Calculations on the reaction CH3C(CH2)CHC(CH2)(CH3)O* → dmpd* + O* on Ru(10-15) (dmpd: 2,4-dimethylpentadienyl) with RPBE//rev-vdW-DF2 (remark: not checked against measurements) yield a surface reaction energy ΔE, each adsorbate in its own cell of -1.90 eV.